First-principles data

Within RPBE//r2SCAN+rVV10, the reaction Hf* + 2 Al(C2H5)3(g) → [2 Al in Hf's place, with 2 C2H5 adsorbed]* + Hf(C2H5)4(g) at a top Hf atom (originally bonded to 6 O) on clean monoclinic HfO2(-111) surface (cell area 1.31 nm²) (remark: not checked against measurements; a state may be metastable) is found to have a reaction energy of the conversion of 0.85 eV.